DFT-r2SCAN gives the Al-terminated θ-CuAl2(110) / 7 atomic planes of Ta-terminated rock-salt TaN(111) / Al-terminated θ-CuAl2(110) junction (stack listed bottom to top, 3:7:3 surface unit cells, maximum strain 2.1%, twist between close-packed rows of successive crystals 17° then 17°) (remark: an idealized interface; a lower structure may exist) an interface distance d_int between TaN and the bottom CuAl₂ of 2.27 angstrom, a minimum Al-N distance at the interface between the lower CuAl₂ and the TaN of 3.50 angstrom, a minimum Al-Ta distance at the interface between the lower CuAl₂ and the TaN of 2.78 angstrom, a minimum Cu-N distance at the interface between the lower CuAl₂ and the TaN of 3.30 angstrom and a minimum Cu-Ta distance at the interface between the lower CuAl₂ and the TaN of 2.55 angstrom.

DFT-r2SCAN predicts that the fcc Rh(111) / 1 atomic plane of hcp Ti(0001) / fcc Rh(111) junction (written from the bottom layer up, lattice-matched with 16:13:16 surface cells, strains up to 1%, close-packed rows misoriented by 14° at the lower interface and 14° at the upper, upper lead a twin of the lower) (remark: an idealized interface) has a plane-to-plane distance from the lowest titanium layer to the rhodium layer directly beneath it of 2.06 angstrom and a smallest nearest-neighbour Rh–Ti separation between the lower rhodium crystal and the titanium of 2.30 angstrom.

DFT-r2SCAN gives the fcc Ir(111) / 1 atomic plane of bcc Ta(110) / fcc Ir(111) junction (listed from the bottom up, matched at 6:5:6 surface cells, strained by up to 0.9%, each crystal's close-packed rows turned from the last one's by 19° then 19°, the two leads aligned) (remark: an idealized interface) an out-of-plane separation Δz between adjacent Ta and upper Ir layers of 2.28 angstrom and a minimum Ta–Ir distance between the Ta and the top Ir of 2.54 angstrom.

DFT-r2SCAN gives the N-terminated rock-salt TiN(111) / hcp Ru(0001) junction (listed from the bottom up, matched at 7:9 surface cells, strained by up to 1.2%, each crystal's close-packed rows turned from the last one's by 19°) (remark: an idealized interface) an interlayer spacing (between the lower TiN and the upper Ru) of 1.78 Å, a shortest distance from N atoms in the lower TiN to atoms of the upper Ru slab of 2.00 angstrom and a shortest distance from Ti atoms in the lower TiN to atoms of the upper Ru slab of 2.84 angstrom.

DFT-r2SCAN predicts that the Ta-terminated rock-salt TaN(111) / bcc Mo(110) junction (from bottom to top, interface supercell of 5:6 surface cells, strain no more than 0.7%, close-packed rows 19° off those of the crystal before) (remark: an idealized interface) has an interlayer spacing (between the lower TaN and the upper Mo) of 2.39 Å, a shortest distance from N atoms in the lower TaN to atoms of the upper Mo slab of 3.76 angstrom and a shortest distance from Ta atoms in the lower TaN to atoms of the upper Mo slab of 2.62 angstrom.

DFT-r2SCAN predicts that the fcc Cu(111)/FeB-type TiSi(010) interface (listed bottom to top, 12:2 surface-cell match, strain ≤ 0.7%, close-packed rows parallel) (remark: an idealized interface) has an interface plane spacing, Cu (lower) / TiSi (upper) of 2.03 angstrom, a shortest Cu-Si distance between the lower Cu and the upper TiSi of 2.26 angstrom and a shortest Cu-Ti distance between the lower Cu and the upper TiSi of 2.52 angstrom.

DFT-r2SCAN predicts that the fcc Cu(111) / I4/mmm Pt2Si(112) junction (listed from the bottom up, matched at 16:4 surface cells, strained by up to 2.4%, each crystal's close-packed rows turned from the last one's by 10°) (remark: an idealized interface) has an interface plane spacing, Cu (lower) / Pt₂Si (upper) of 2.20 angstrom, a shortest Cu-Si distance between the lower Cu and the upper Pt₂Si of 2.38 angstrom and a shortest Cu-Pt distance between the lower Cu and the upper Pt₂Si of 2.46 angstrom.

DFT-r2SCAN gives the bcc W(110) / 7 atomic planes of bcc Ta(110) / bcc W(110) junction (listed from the bottom up, strained by up to 2.7%, close-packed rows parallel) (remark: an idealized interface) an out-of-plane separation Δz between adjacent Ta and upper W layers of 2.28 angstrom and a minimum Ta–W distance between the Ta and the top W of 2.79 angstrom.

DFT-r2SCAN gives the fcc Ir(111)/Os₂Al₃-type Ru₂Al₃(110) interface (from bottom to top, interface supercell of 15:3 surface cells, strain no more than 2.1%, close-packed rows 25° off those of the crystal before) (remark: an idealized interface) an interface plane spacing, Ir (lower) / Ru₂Al₃ (upper) of 2.30 angstrom, a shortest Ir-Al distance between the lower Ir and the upper Ru₂Al₃ of 2.43 angstrom and a shortest Ir-Ru distance between the lower Ir and the upper Ru₂Al₃ of 2.55 angstrom.

DFT-r2SCAN gives 7 atomic planes of B1 TaN(111), N-terminated, between CsCl-type RuAl(110) electrodes (stack listed bottom to top, 8:12:8 surface unit cells, maximum strain 3%, twist between close-packed rows of successive crystals 7° then 7°) (remark: an idealized interface; a layer is distorted or partly rebuilt) an interface distance d_int between TaN and the bottom RuAl of 1.80 angstrom, a minimum Al-N distance at the interface between the lower RuAl and the TaN of 2.02 angstrom, a minimum Al-Ta distance at the interface between the lower RuAl and the TaN of 2.89 angstrom, a minimum Ru-N distance at the interface between the lower RuAl and the TaN of 2.03 angstrom and a minimum Ru-Ta distance at the interface between the lower RuAl and the TaN of 2.70 angstrom.

DFT-r2SCAN gives the fcc Ir(111) / 4 atomic planes of fcc Rh(111) / fcc Ir(111) junction (bottom layer first, strain ≤ 0.8%, close-packed directions parallel, both leads aligned) (remark: an idealized interface) an out-of-plane separation Δz between adjacent Rh and upper Ir layers of 2.20 angstrom and a minimum Rh–Ir distance between the Rh and the top Ir of 2.70 angstrom.

DFT-r2SCAN predicts that the Ru(0001)/TaN(111)/Ru(0001) junction with an 15-atomic-plane, Ta-terminated rock-salt TaN spacer between hcp Ru electrodes (stack listed bottom to top, 4:3:4 surface unit cells, maximum strain 0.3%, twist between close-packed rows of successive crystals 30° then 30°) (remark: an idealized interface; a lower structure may exist) has a lower-interface interlayer spacing, Ru–TaN of 2.21 angstrom, a minimum Ru–N separation across the lower Ru/TaN interface of 3.63 angstrom and a minimum Ru–Ta separation across the lower Ru/TaN interface of 2.45 angstrom.

DFT-r2SCAN predicts that the fcc Cu(001) / Si-terminated C11b MoSi2(001) junction (from bottom to top, interface supercell of 8:5 surface cells, strain no more than 0.1%, close-packed rows 18° off those of the crystal before) (remark: an idealized interface) has an interface plane spacing, Cu (lower) / MoSi₂ (upper) of 1.52 angstrom, a shortest Cu-Si distance between the lower Cu and the upper MoSi₂ of 2.27 angstrom and a shortest Cu-Mo distance between the lower Cu and the upper MoSi₂ of 2.82 angstrom.

DFT-r2SCAN predicts that the junction with 2 monolayers of bcc Ta(110) between two fcc Cu(111) electrodes (written from the bottom layer up, lattice-matched with 14:10:14 surface cells, strains up to 2.1%, close-packed rows misoriented by 9° at the lower interface and 9° at the upper, upper lead a twin of the lower) (remark: an idealized interface) has a plane-to-plane distance from the lowest tantalum layer to the copper layer directly beneath it of 2.32 angstrom and a smallest nearest-neighbour Cu–Ta separation between the lower copper crystal and the tantalum of 2.53 angstrom.

DFT-r2SCAN predicts that the (110) BCC Mo/(111) FCC Ir stack (from bottom to top, interface supercell of 14:15 surface cells, strain no more than 1.1%, close-packed rows 11° off those of the crystal before) (remark: an idealized interface) has a Mo–Ir interlayer distance (Mo below, Ir above) of 2.29 angstrom and a minimum Mo–Ir separation between the underlying Mo and the overlying Ir of 2.48 angstrom.

DFT-r2SCAN predicts that the MnP-type PtSi(010) / 4 atomic planes of hcp Ru(0001) / MnP-type PtSi(010) junction (stack listed bottom to top, 3:16:3 surface unit cells, maximum strain 3.1%, twist between close-packed rows of successive crystals 8° then 8°) (remark: an idealized interface; a lower structure may exist) has an interlayer spacing (between the Ru and the upper PtSi) of 2.15 Å, a minimum Ru–Si separation between Ru and the overlying PtSi of 2.36 angstrom and a minimum Ru–Pt separation between Ru and the overlying PtSi of 2.63 angstrom.